[r²SCAN+D3(BJ)-ATM] ordered Sr0.5Ca0.5Ag(110) (P4/mmm), 10.6 Å slab: density of states within about 0.2 eV of the Fermi level = 0.719 states/eV per atom
[DFT (PBEsol)] SrRh2Bi2 (P21/m): density of states within about 0.2 eV of the Fermi level = 0.624 states/eV per atom
[hybrid DFT (HSE06)] ordered W0.5Mo0.5Ru3(0001) (P-3m1), 8.6 Å slab: density of states within about 0.2 eV of the Fermi level = 0.756 states/eV per atom
[hybrid DFT (HSE06)] Co2Ni, (001) slab, t_film ≈ 10 Å, surface ∥ parent {100}_cubic, outermost Co → Fe: density of states within about 0.2 eV of the Fermi level = 0.317 states/eV per atom, largest spin moment on one atom = 3.388 μB
[HISS] Ag5F6(010) (C2/m), 14.6 Å slab: density of states within about 0.2 eV of the Fermi level = 0.340 states/eV per atom
[HSE03] MgY2S3 (I4/mmm), (001) surface, 8.2 Å film: density of states within about 0.2 eV of the Fermi level = 0.494 states/eV per atom
[DFT (r2SCAN)] BaLa5Sb6(010) (C2/m), 13.9 Å slab: density of states within about 0.2 eV of the Fermi level = 0.349 states/eV per atom
[DFT (LDA)] AgAl4 (I4/mmm) (remark: doubtful): density of states within about 0.2 eV of the Fermi level = 0.335 states/eV per atom
[DFT (r2SCAN)] η-AuSn4 (Ccce), (100) surface, 9.8 Å film (remark: doubtful: the k-mesh, or the interpolation on it, may be too coarse): density of states within about 0.2 eV of the Fermi level = 0.432 states/eV per atom
[vdW-DF2] Ir4Rh3 (I4/mmm), (001) surface, 13.3 Å film: density of states within about 0.2 eV of the Fermi level = 1.120 states/eV per atom
[DFT (r2SCAN)] CaTiIr2Ge (I-4m2): density of states within about 0.2 eV of the Fermi level = 0.629 states/eV per atom
[DFT (PBEsol)] V3B4(010) (Immm), 6.0 Å slab: density of states within about 0.2 eV of the Fermi level = 0.720 states/eV per atom, spin polarisation near the Fermi level = -5.71 %, largest spin moment on one atom = 0.621 μB